Q: What does r2SCAN meta-GGA give for amorphous Cu50Ta50 with one Cu atom replaced by Na (mean over sites) (remark: this method missed its lab check; a learned potential made the glass; only 1 site gave a value; sites were chosen for an easy hop of the host's atom)?
A: The vacancy-hop activation energy relative to Cu self-diffusion (migration barrier difference minus binding energy) is -0.58 eV.

Task: estimate the r2SCAN meta-GGA result for amorphous Cu50Zr50 with one Cu atom replaced by Ir (mean over sites) (remark: this method missed its lab check; a learned potential made the glass; sites were chosen for an easy hop of the host's atom).
Answer: vacancy-hop activation energy relative to Cu self-diffusion (migration barrier difference minus binding energy) 0.06 eV

Q: What does PBEsol on r²SCAN geometries give for Ru on Cu's site in amorphous Cu50Ta50 (mean over sites) (remark: the same calculation in r2SCAN missed its lab check; a learned potential made the glass; only 2 sites gave a value; sites were chosen for an easy hop of the host's atom)?
A: The vacancy-hop activation energy relative to Cu self-diffusion (migration barrier difference minus binding energy) is 0.00 eV.

Task: estimate the PBEsol on r²SCAN geometries result for Mg on Cu's site in amorphous Cu50Ta50 (mean over sites) (remark: the same calculation in r2SCAN missed its lab check; a learned potential made the glass; only 1 site gave a value; sites were chosen for an easy hop of the host's atom).
Answer: vacancy-hop activation energy relative to Cu self-diffusion (migration barrier difference minus binding energy) -0.32 eV

Task: estimate the RPBE on r²SCAN geometries result for amorphous Cu50Ta50 with one Cu atom replaced by Al (mean over sites) (remark: the same calculation in r2SCAN missed its lab check; a learned potential made the glass; only 2 sites gave a value; sites were chosen for an easy hop of the host's atom).
Answer: vacancy-hop activation energy relative to Cu self-diffusion (migration barrier difference minus binding energy) -0.17 eV

Task: estimate the r2SCAN meta-GGA result for amorphous Cu50Zr50 with one Cu atom replaced by Al (mean over sites) (remark: this method missed its lab check; a learned potential made the glass; some hops end in hardly any well; only 1 site gave a value; sites were chosen for an easy hop of the host's atom).
Answer: vacancy-hop activation energy relative to Cu self-diffusion (migration barrier difference minus binding energy) -0.40 eV

Q: What does PBEsol on r²SCAN geometries give for amorphous Cu50Ta50 with one Cu atom replaced by Ti (mean over sites) (remark: the same calculation in r2SCAN missed its lab check; a learned potential made the glass; only 1 site gave a value; sites were chosen for an easy hop of the host's atom)?
A: The vacancy-hop activation energy relative to Cu self-diffusion (migration barrier difference minus binding energy) is -0.37 eV.

Q: What does r2SCAN meta-GGA give for amorphous Cu50Ta50 with one Cu atom replaced by Rh (mean over sites) (remark: this method missed its lab check; a learned potential made the glass; only 2 sites gave a value; sites were chosen for an easy hop of the host's atom)?
A: The vacancy-hop activation energy relative to Cu self-diffusion (migration barrier difference minus binding energy) is 0.00 eV.

Task: estimate the RPBE on r²SCAN geometries result for Mo on Cu's site in amorphous Cu50Zr50 (mean over sites) (remark: the same calculation in r2SCAN missed its lab check; a learned potential made the glass; some hops end in hardly any well; some hops differ from the host atom's; only 1 site gave a value; sites were chosen for an easy hop of the host's atom).
Answer: vacancy-hop activation energy relative to Cu self-diffusion (migration barrier difference minus binding energy) -0.39 eV